- a-In–Ga–Zn–O with cation ratio In:Ga:Zn = 1:2:1, In atom (bonded to 6 O; 3.13 Å from the defect) at interstitial H (charge -1; as H on metal; nearest metals Zn at 1.6 Å, Ga at 1.8 Å, In at 3.1 Å, Ga at 3.2 Å and Ga at 3.2 Å): HSE06 on r2SCAN geometries (remark: such values missed their lab check, which had only other elements; a learned potential made the glass; usually not the lowest form at this charge) ¹¹⁵In NQCC (C_Q) 319 MHz
- a-In–Ga–Zn–O with cation ratio In:Ga:Zn = 3:1:1, In atom (bonded to 6 O; 2.49 Å from the defect) at interstitial H (charge -1; as a hydroxyl; nearest metals In at 2.5 Å, Zn at 2.7 Å, In at 2.7 Å, In at 2.8 Å and In at 3.1 Å): LAK on r2SCAN geometries (remark: such values missed their lab check, which had only other elements; a learned potential made the glass; it may ionize in a larger cell; metals trap two of the electrons, and in HSE06 such forms are almost never as stable as charge +1; includes a lasting rearrangement of the glass) ¹¹⁵In NQCC (C_Q) -138 MHz